Calculated properties

HfTa5Mo6 (space group Immm) | r2SCAN | occupation n_5d per Hf atom 3.0 | Hf 5d-band center vs. EF (occupied states) -1.83 eV | occupation n_5d per Ta atom 3.9 | Ta 5d-band center vs. EF (occupied states) -1.99 eV | occupation n_4d per Mo atom 5.3 | Mo 4d-band center vs. EF (occupied states) -1.88 eV